TiTa2Te4 (C2/m)
functional: r²SCAN
electric field gradient Vzz at Ti: -2.16 ×10²¹ V/m²
EFG asymmetry parameter η at the Ti site: 0.89
magnitude of e²qQ/h at the Ti site: 12.9 MHz
highest pure quadrupole resonance frequency of titanium: 2.54 MHz
electric field gradient Vzz at Ta: -4.80 ×10²¹ V/m²
EFG asymmetry parameter η at the Ta site: 0.99

SrCa5Sb4 (C2/m)
functional: r2SCAN+rVV10
electric field gradient Vzz at Sr: 6.31 ×10²¹ V/m²
EFG asymmetry parameter η at the Sr site: 0.44
magnitude of e²qQ/h at the Sr site: 46.5 MHz
highest pure quadrupole resonance frequency of strontium: 7.63 MHz

Zr5RuSb3 (P63/mcm, #193)
functional: r²SCAN
electric field gradient Vzz at Ru: -14.6 ×10²¹ V/m²
EFG asymmetry parameter η at the Ru site: 0.00
magnitude of e²qQ/h at the Ru site: 162 MHz
highest pure quadrupole resonance frequency of ruthenium: 48.6 MHz
electric field gradient Vzz at Sb: 6.65 ×10²¹ V/m²
EFG asymmetry parameter η at the Sb site: 0.78

LiAgF2 (C2/m, #12)
functional: r²SCAN
electric field gradient Vzz at Li: 0.03 ×10²¹ V/m²
EFG asymmetry parameter η at the Li site: 0.76
magnitude of e²qQ/h at the Li site: 0.029 MHz
highest pure quadrupole resonance frequency of lithium: 0.016 MHz
electric field gradient Vzz at Ag: -14.2 ×10²¹ V/m²
EFG asymmetry parameter η at the Ag site: 0.30

Ba3Cu2Zn (P4/mmm, #123)
functional: r²SCAN
electric field gradient Vzz at Cu: -0.46 ×10²¹ V/m²
EFG asymmetry parameter η at the Cu site: 0.00
magnitude of e²qQ/h at the Cu site: 2.44 MHz
highest pure quadrupole resonance frequency of copper: 1.22 MHz
electric field gradient Vzz at Zn: 0.10 ×10²¹ V/m²
EFG asymmetry parameter η at the Zn site: 0.00

Hg4Te3Se (Pmn21)
functional: r2SCAN+rVV10
electric field gradient Vzz at Se: 1.12 ×10²¹ V/m²
EFG asymmetry parameter η at the Se site: 0.88

MnNi2PdN (P4/mmm, #123)
functional: r²SCAN
electric field gradient Vzz at Mn: -6.64 ×10²¹ V/m²
EFG asymmetry parameter η at the Mn site: 0.00
magnitude of e²qQ/h at the Mn site: 53.0 MHz
highest pure quadrupole resonance frequency of manganese: 15.9 MHz
electric field gradient Vzz at Ni: 2.94 ×10²¹ V/m²
EFG asymmetry parameter η at the Ni site: 0.53

Ba2Au3Ga (Pmm2, #25)
functional: r²SCAN
electric field gradient Vzz at Ga: 9.68 ×10²¹ V/m²
EFG asymmetry parameter η at the Ga site: 0.15
magnitude of e²qQ/h at the Ga site: 40.0 MHz
highest pure quadrupole resonance frequency of gallium: 20.1 MHz

Mn8Ge2B3 (Pmmn, #59)
functional: r²SCAN
electric field gradient Vzz at Ge: 10.6 ×10²¹ V/m²
EFG asymmetry parameter η at the Ge site: 0.26
magnitude of e²qQ/h at the Ge site: 50.3 MHz
highest pure quadrupole resonance frequency of germanium: 8.34 MHz

Pb5ZnGa6S15 (Ama2)
functional: r²SCAN
electric field gradient Vzz at Zn: 1.63 ×10²¹ V/m²
EFG asymmetry parameter η at the Zn site: 0.14
magnitude of e²qQ/h at the Zn site: 4.80 MHz
highest pure quadrupole resonance frequency of zinc: 1.44 MHz

Hf2Ti3TaN6 (C2/m)
functional: r²SCAN
electric field gradient Vzz at Hf: -1.15 ×10²¹ V/m²
EFG asymmetry parameter η at the Hf site: 0.23
magnitude of e²qQ/h at the Hf site: 93.9 MHz
highest pure quadrupole resonance frequency of hafnium: 20.0 MHz
electric field gradient Vzz at Ta: 0.57 ×10²¹ V/m²
EFG asymmetry parameter η at the Ta site: 0.80

Pd6BeSb2 (P-62m, #189)
functional: r²SCAN
electric field gradient Vzz at Be: -0.10 ×10²¹ V/m²
EFG asymmetry parameter η at the Be site: 0.00
magnitude of e²qQ/h at the Be site: 0.132 MHz
highest pure quadrupole resonance frequency of beryllium: 0.066 MHz
electric field gradient Vzz at Sb: 11.0 ×10²¹ V/m²
EFG asymmetry parameter η at the Sb site: 0.00